Simulation summary

| Crystal | Space group | System | Theory | Remark | Result | experiment |
|---|---|---|---|---|---|---|
| SnS2 | - | ultrathin sheet | WC+SOC | - | calculated smallest direct gap 1.797 eV | - |
| CuIn2Sn2 | C2/c | -1.5% uniaxial strain along [010] | PBEsol | - | lattice constant a 6.231 Å; lattice constant b 11.62 Å; lattice constant c 6.233 Å; density 7.810 g/cm³; mean distance to the nearest neighbour 2.717 Å; shortest distance from Sn to its first shell of neighbours 2.711 Å | - |
| Co7Ni | Pmm2 | -1.5% (001) biaxial strain | r2SCAN | - | volume 10.4 Å³ per atom | - |
| InAlSb2 | P-4m2 | at 8 GPa | PBE | without LO-TO splitting | top optical phonon 344 cm⁻¹ | - |
| Ti2CoSi | F-43m | -1% biaxial strain in the (001) plane | PBE | - | calculated band gap 0.00 eV | - |
| MgHgSe2 | P3m1 | - | SevenNet-l3i5 (machine-learned potential) | without LO-TO splitting | top optical phonon 250 cm⁻¹ | - |
| WVSe4 | P-6m2 | - | vdW-DF-cx | - | net moment 0.14 μB per atom | - |
| wurtzite GaN | P63mc | +2% biaxial strain in the (0001) plane | PBE | - | strain normal to the (0001) plane -0.887 % | - |
| ZrSnSe4 | - | ultrathin sheet | PBE+SOC | - | density of states within about 0.2 eV of the Fermi level 0.228 states/eV per atom | - |
| NiZnTi2O6 | R3 | uniaxial strain ε = -1% along [1-100] | SevenNet-0 (machine-learned potential) | - | energy relative to the unstrained cell 0.567 meV/atom; uniaxial stress, positive in tension -1.744 GPa | - |
| BaTiO3 | Amm2 | +1.5% biaxial strain in the (001) plane | PBE | - | longest distance from O to its first shell of neighbours 2.034 Å; strain normal to the (001) plane -0.677 % | - |
| Sr2Fe2O5 | P4/mmm | - | HSE06 | - | net moment 0.89 μB per atom | - |
| Sc6YN7 | R-3m | - | PET-OMAD-S+D3(BJ) (machine-learned potential) | - | energy of formation -2.18 eV per atom | - |
| hexagonal diamond (C) | - | - | rSCAN | - | mean electron mass 0.37 electron masses | C (diamond, Fd-3m): electron mass 0.386 m_e (single crystal, conductivity, time-resolved cyclotron resonance) |
| Pb3C2Ge | I-4m2 | - | PET-OMat-S (machine-learned potential) | - | volume 23.6 Å³ per atom | - |
| Cd2TiSnO6 | R3 | +2% (0001) biaxial strain, out-of-plane dimension fixed | PBEsol | doubtful | hole mass (harmonic mean over directions) 1.423 m_e; energy relative to the unstrained cell 11.61 meV/atom | - |